DFT results

low-density amorphous structure of InGaZnO₄ at 4.75 grams per cubic centimetre, O atom (bonded to 2 Ga and 1 Zn; to 1 In, 2 Ga and 1 Zn without the defect; 2.67 Å from the defect) at interstitial H (charge -1; as a hydroxyl; nearest metals Zn at 2.6 Å, In at 2.7 Å, Ga at 2.7 Å, Zn at 2.8 Å and Ga at 2.9 Å) / r2SCAN meta-GGA (remark: not checked against measurements; a learned potential made the glass; metals trap two of the electrons, and in HSE06 such forms are almost never as stable as charge +1; includes a lasting rearrangement of the glass; without the cell's charged background, about 0.2 eV higher per unit of positive charge; with the core hole its sign may differ) / initial-state contribution to the O 1s binding energy shift from the average over O atoms in the defect-free film: 0.31 eV / initial-state O 1s core-level shift (CLS) from the same atom's binding energy in the pristine structure: -0.34 eV
amorphous multicomponent oxide with In, Ga and Zn cations in a mole ratio of 3:1:1, O atom (bonded to 2 In, 1 Ga and 1 Zn; to 2 In and 2 Zn without the defect; 2.77 Å from the defect) at interstitial H (charge -1; as a hydroxyl; nearest metals In at 2.7 Å, In at 2.8 Å, In at 2.9 Å, In at 3.0 Å and Zn at 3.1 Å) / r2SCAN meta-GGA (remark: not checked against measurements; a learned potential made the glass; metals trap two of the electrons, and in HSE06 such forms are almost never as stable as charge +1; includes a lasting rearrangement of the glass; without the cell's charged background, about 0.2 eV higher per unit of positive charge; with the core hole its sign may differ) / initial-state contribution to the O 1s binding energy shift from the average over O atoms in the defect-free film: -0.17 eV / initial-state O 1s core-level shift (CLS) from the same atom's binding energy in the pristine structure: -0.07 eV
amorphous multicomponent oxide with In, Ga and Zn cations in a mole ratio of 1:3:2, O atom (bonded to 1 In, 1 Ga and 1 Zn; 3.12 Å from the defect) at an O vacancy (charge +2; the missing O was bonded to 2 In, 1 Ga and 1 Zn; nearest metals Ga at 2.1 Å, In at 2.3 Å, Zn at 2.5 Å, In at 2.7 Å and Ga at 3.6 Å) / r2SCAN meta-GGA (remark: not checked against measurements; a learned potential made the glass; includes a lasting rearrangement of the glass; without the cell's charged background, about 0.2 eV higher per unit of positive charge; with the core hole its sign may differ) / initial-state contribution to the O 1s binding energy shift from the average over O atoms in the defect-free film: 0.15 eV / initial-state O 1s core-level shift (CLS) from the same atom's binding energy in the pristine structure: 0.13 eV
amorphous multicomponent oxide with In, Ga and Zn cations in a mole ratio of 2:1:1, O atom (bonded to 3 In and 1 Ga; 2.92 Å from the defect) at interstitial H (charge -1; as a hydroxyl; nearest metals Zn at 2.3 Å, In at 2.6 Å, In at 2.7 Å, In at 3.0 Å and In at 3.0 Å) / r2SCAN meta-GGA (remark: not checked against measurements; a learned potential made the glass; it may ionize in a larger cell; metals trap two of the electrons, and in HSE06 such forms are almost never as stable as charge +1; without the cell's charged background, about 0.2 eV higher per unit of positive charge; with the core hole its sign may differ) / initial-state contribution to the O 1s binding energy shift from the average over O atoms in the defect-free film: 0.37 eV / initial-state O 1s core-level shift (CLS) from the same atom's binding energy in the pristine structure: 0.15 eV